{"compound": "ML SnS (SnS structure)", "system": "biaxial strain: +4%, starting geometry for relaxation: polar", "method": "LDA", "remark": "not checked against measurements", "2D stress along the armchair axis (positive if tensile) [N/m]": 1.58, "2D stress along the zigzag axis (positive if tensile) [N/m]": 2.31}
{"compound": "monolayer GeS in the SnS structure", "system": "+4% armchair strain, transverse lattice parameter fixed, optimized from a polar starting geometry", "method": "r2SCAN", "remark": "not checked against measurements", "2D stress along the armchair axis (positive if tensile) [N/m]": 0.60, "2D stress along the zigzag axis (positive if tensile) [N/m]": 0.54}